Within VASP (PBE, rigid bands), CN|Si4|Br at +2.6% strain with 20×10¹² electrons per cm² is found to have a voltage on the gate of -1.77 V and a SiO₂-equivalent thickness of the total gate capacitance of 1.80 nm.

Within our DFT code (LDA, charged gate), F|Si1Ge2Si1|NC at −2% strain with 19×10¹² electrons per cm² is found to have a voltage on the gate of 0.512 V and a SiO₂-equivalent thickness of the total gate capacitance of 1.76 nm.

Within r2SCAN meta-GGA, CH3|Si1Ge1|H at −1.5% strain with 16×10¹² electrons per cm² is found to have a voltage on the gate of 3.41 V and a SiO₂-equivalent thickness of the total gate capacitance of 1.60 nm.

Within r2SCAN meta-GGA, Cl|Ge1Si2Ge2|H at −1% strain with 10.5×10¹² electrons per cm² is found to have a voltage on the gate of -0.0862 V and a SiO₂-equivalent thickness of the total gate capacitance of 1.62 nm.

Within VASP (PBE, rigid bands), Cl|Si2Ge4|H with 3×10¹² electrons per cm² is found to have a voltage on the gate of -0.0358 V and a SiO₂-equivalent thickness of the total gate capacitance of 1.90 nm.

H|Si1Ge1|F at +1% strain with 16.5×10¹² holes per cm² was studied in r2SCAN meta-GGA, where its voltage on the gate equals -1.38 V and its SiO₂-equivalent thickness of the total gate capacitance equals 1.78 nm.

H|Si4|Cl at −2% strain with 19.7×10¹² holes per cm² was studied in r2SCAN meta-GGA, where its voltage on the gate equals -1.64 V and its SiO₂-equivalent thickness of the total gate capacitance equals 1.78 nm.

Within our DFT code (LDA, charged gate), H|Si3Ge1|F at +1% strain with 18×10¹² holes per cm² is found to have a voltage on the gate of -1.55 V and a SiO₂-equivalent thickness of the total gate capacitance of 1.91 nm.